{"compound": "m-Hf₀.₅Zr₀.₅O₂ (111) slab in vacuum (P21/c, 5 cation layers)", "system": "Hf/Zr alternating plane by plane, εxx = εyy = +3%, unpassivated", "method": "one-shot HSE06 on r2SCAN+rVV10 orbitals and geometries", "remark": "not checked against measurements; the k-mesh can miss a band edge", "ionisation energy (mean of both faces) [eV]": 7.77, "electron affinity (mean of both faces) [eV]": 2.33, "calculated band gap (counting any surface states) [eV]": 5.4}
{"compound": "free-standing HfO₂ slab (parent phase: tetragonal P42/nmc, orientation: (101), cation layers: 6)", "system": "2 adsorbed H₂O per face per 45 Å² surface unit cell, indices based on a 3.6 × 3.6 × 5.2 Å unit cell", "method": "one-shot HSE06 on r2SCAN+rVV10 orbitals and geometries", "remark": "not checked against measurements; sensitive to the arrangement of H; the k-mesh can miss a band edge", "ionisation energy (face with the higher vacuum level) [eV]": 7.72, "ionisation energy (face with the lower vacuum level) [eV]": 7.64, "electron affinity (face with the higher vacuum level) [eV]": 1.73, "electron affinity (face with the lower vacuum level) [eV]": 1.65, "calculated band gap (counting any surface states) [eV]": 6.0}
{"compound": "c-ZrO₂ (111) slab in vacuum (Fm-3m, 2 cation layers)", "system": "adsorbates: none, symmetry: constrained", "method": "r2SCAN+rVV10", "remark": "the same calculation in HSE06 missed its lab check; keeps its phase only while its symmetry is held; the k-mesh can miss a band edge", "ionisation energy (from the bulk band edge, mean of both faces) [eV]": 7.02}